{"compound": "ordered Mg0.5Zn0.5O", "space_group": "#156", "system": "(11-20) slab, 9.8 Å thick", "method": "PBEsol", "mean nearest-neighbour distance [Å]": 1.929, "height difference between the highest and lowest nuclei in the film [Å]": 8.236, "minimum distance between any two atoms [Å]": 1.869}
{"compound": "monoclinic Nb6C5", "space_group": "#12", "system": "(110) slab, 13.5 Å thick", "method": "PBEsol", "mean nearest-neighbour distance [Å]": 2.095, "height difference between the highest and lowest nuclei in the film [Å]": 12.47, "minimum distance between any two atoms [Å]": 2.017}
{"compound": "Janus SnSSe", "space_group": "#156", "system": "2D sheet, layer count 5", "method": "PBE+D3(BJ)", "mean nearest-neighbour distance [Å]": 2.639, "thickness excluding van der Waals radii [Å]": 26.84, "average interlayer spacing [Å]": 5.942}
{"compound": "MgAl2Si2", "space_group": "#164", "system": "(11-20) slab, 4.1 Å thick", "method": "PBEsol", "mean nearest-neighbour distance [Å]": 2.532, "height difference between the highest and lowest nuclei in the film [Å]": 2.457, "minimum distance between any two atoms [Å]": 2.484}